{"formula": "62.5ZnO–33.3SnO2–4.2Al2O3 glass (mol%)", "xc": "r2SCAN+rVV10", "remark": "a learned potential made the glass; this method failed its lab check; its conductivities tend to be low", "k_AF (T = 100 K) [W/mK]": 0.451, "k_AF (T = 150 K) [W/mK]": 0.589, "k_AF (T = 200 K) [W/mK]": 0.683, "k_AF (T = 250 K) [W/mK]": 0.747, "k_AF (T = 400 K) [W/mK]": 0.845, "k_AF (T = 500 K) [W/mK]": 0.874}
{"formula": "97.4SiO2–2.6Li2O glass (mol%)", "xc": "r2SCAN+rVV10", "remark": "a learned potential made the glass; this method failed its lab check; its conductivities tend to be low", "k_AF (T = 100 K) [W/mK]": 0.474, "k_AF (T = 150 K) [W/mK]": 0.664, "k_AF (T = 200 K) [W/mK]": 0.797, "k_AF (T = 250 K) [W/mK]": 0.893, "k_AF (T = 400 K) [W/mK]": 1.06, "k_AF (T = 500 K) [W/mK]": 1.13}
{"formula": "73.3SiO2–22TiO2–4.7Al2O3 glass (mol%)", "xc": "r2SCAN+rVV10", "remark": "a learned potential made the glass; this method failed its lab check; its conductivities tend to be low", "k_AF (T = 100 K) [W/mK]": 0.449, "k_AF (T = 150 K) [W/mK]": 0.618, "k_AF (T = 200 K) [W/mK]": 0.733, "k_AF (T = 250 K) [W/mK]": 0.817, "k_AF (T = 400 K) [W/mK]": 0.966, "k_AF (T = 500 K) [W/mK]": 1.02}
{"formula": "As40Te34Se26 glass", "xc": "r2SCAN+rVV10", "remark": "a learned potential made the glass; this method failed its lab check; its conductivities tend to be low", "k_AF (T = 600 K) [W/mK]": 0.133}
{"formula": "Sb27Ga17Te50Se6 glass", "xc": "r2SCAN+rVV10", "remark": "a learned potential made the glass; this method failed its lab check; its conductivities tend to be low", "k_AF (T = 600 K) [W/mK]": 0.150}
{"formula": "Si0.56La0.36Al0.08O1.407N0.248 glass", "xc": "r2SCAN+rVV10", "remark": "a learned potential made the glass; this method failed its lab check; its conductivities tend to be low", "k_AF (T = 100 K) [W/mK]": 0.355, "k_AF (T = 150 K) [W/mK]": 0.479, "k_AF (T = 200 K) [W/mK]": 0.567, "k_AF (T = 250 K) [W/mK]": 0.631, "k_AF (T = 400 K) [W/mK]": 0.743, "k_AF (T = 500 K) [W/mK]": 0.783}
{"formula": "Si0.78B0.22O0.42N0.98 glass", "xc": "r2SCAN+rVV10", "remark": "a learned potential made the glass; this method failed its lab check; its conductivities tend to be low", "k_AF (T = 100 K) [W/mK]": 0.451, "k_AF (T = 150 K) [W/mK]": 0.721, "k_AF (T = 200 K) [W/mK]": 0.932, "k_AF (T = 250 K) [W/mK]": 1.09, "k_AF (T = 400 K) [W/mK]": 1.39, "k_AF (T = 500 K) [W/mK]": 1.49}
{"formula": "Ge5Se63S32 glass", "xc": "r2SCAN+rVV10", "remark": "a learned potential made the glass; this method failed its lab check; its conductivities tend to be low", "k_AF (T = 600 K) [W/mK]": 0.123}